First-principles data

1. an extra Ru atom in amorphous Al2SiO5, charge 0, mean over cells' lowest sites: DFT (r2SCAN) (remark: this method missed its lab check; a learned potential made the glass) nearest-neighbor distance of Ru 2.15 Å
2. copper (Cu) (Fm-3m, cubic), Cu-site Ru impurity at the edge dislocation (b = 1/2⟨110⟩), b = 1/2⟨110⟩, line direction ⟨112⟩, slip plane (111), defect spacing of 8.7 Å along the line: DFT-PBEsol d_NN(Ru) in the bulk 2.54 Å, net charge on the ruthenium atom from Löwdin population analysis, in the bulk -0.50 e
3. Ru atom dissolved interstitially in amorphous Ta2O5, total cell charge 0, mean over cells of the lowest-energy site: DFT (r2SCAN) (remark: this method missed its lab check; a learned potential made the glass) nearest-neighbor distance of Ru 2.03 Å
4. an extra Ru atom in amorphous MgSiO3, charge -1, mean over cells' lowest sites: DFT (r2SCAN) (remark: this method missed its lab check; a learned potential made the glass) nearest-neighbor distance of Ru 1.93 Å
5. an extra Ru atom in silicon-rich hydrogenated amorphous silicon nitride (SiN:H) with 13% H, charge +2, mean over cells' lowest sites: DFT (r2SCAN) (remark: this method missed its lab check; the glass is a bond-switching model) nearest-neighbor distance of Ru 1.65 Å
6. interstitial Ru in phosphosilicate glass, one P to every eight Si, total cell charge +3, mean over cells of the lowest-energy site: DFT (r2SCAN) (remark: this method missed its lab check; the glass is a bond-switching model) nearest-neighbor distance of Ru 1.84 Å
7. an extra Ru atom in borophosphosilicate glass with three B and two P to 14 Si, charge +3, mean over cells' lowest sites: DFT (r2SCAN) (remark: this method missed its lab check; the glass is a bond-switching model) nearest-neighbor distance of Ru 1.85 Å
8. an extra Ru atom in borosilicate glass with four B to 15 Si, charge 0, mean over cells' lowest sites: DFT (r2SCAN) (remark: this method missed its lab check; the glass is a bond-switching model) nearest-neighbor distance of Ru 2.12 Å
9. Ru atom dissolved interstitially in amorphous La2Si2O7, total cell charge +1, mean over cells of the lowest-energy site: DFT (r2SCAN) (remark: this method missed its lab check; a learned potential made the glass) nearest-neighbor distance of Ru 2.01 Å
10. Ru atom dissolved interstitially in amorphous HfO2, total cell charge -1, mean over cells of the lowest-energy site: DFT (r2SCAN) (remark: this method missed its lab check; a learned potential made the glass) nearest-neighbor distance of Ru 2.10 Å
11. Ru atom dissolved interstitially in amorphous Si2N2O, total cell charge +3, mean over cells of the lowest-energy site: DFT (r2SCAN) (remark: this method missed its lab check; a learned potential made the glass; the guest binds to a flaw of the glass in some cells) nearest-neighbor distance of Ru 2.03 Å
12. an extra Ru atom in amorphous Hf2Si2O5N2, charge +1, mean over cells' lowest sites: DFT (r2SCAN) (remark: this method missed its lab check; a learned potential made the glass) nearest-neighbor distance of Ru 2.08 Å
13. rhodium (Rh) (Fm-3m, cubic), Rh-site Ru impurity at the edge dislocation (b = 1/2⟨110⟩), b = 1/2⟨110⟩, line direction ⟨112⟩, slip plane (111), defect spacing of 9.3 Å along the line: DFT-PBEsol d_NN(Ru) in the bulk 2.66 Å, net charge on the ruthenium atom from Löwdin population analysis, in the bulk 0.18 e
14. Ru atom dissolved interstitially in amorphous Y2Si2O7, total cell charge +3, mean over cells of the lowest-energy site: DFT (r2SCAN) (remark: this method missed its lab check; a learned potential made the glass) nearest-neighbor distance of Ru 1.96 Å
15. Ru atom dissolved interstitially in amorphous La2O3, total cell charge +4, mean over cells of the lowest-energy site: DFT (r2SCAN) (remark: this method missed its lab check; a learned potential made the glass) nearest-neighbor distance of Ru 1.92 Å
16. an extra Ru atom in amorphous Zr2Al2O7, charge +4, mean over cells' lowest sites: DFT (r2SCAN) (remark: this method missed its lab check; a learned potential made the glass) nearest-neighbor distance of Ru 1.88 Å